Simulation summary

Crystal; System; Method; Remark; Total electron-impact ionization cross section at 50 eV [Å²]; Total electron-impact ionization cross section at 70 eV [Å²]; Total electron-impact ionization cross section at 100 eV [Å²]; Total electron-impact ionization cross section at 200 eV [Å²]; Total electron-impact ionization cross section at 500 eV [Å²]; Total electron-impact ionization cross section at 1000 eV [Å²]
gaseous CrCp(OH); name: (cyclopentadienyl)(hydroxo)chromium; binary-encounter-Bethe (BEB) theory on G0W0 levels//ωB97X-D3(BJ); not checked against measurements; 16.9; 18.1; 17.8; 14.6; 8.85; 5.44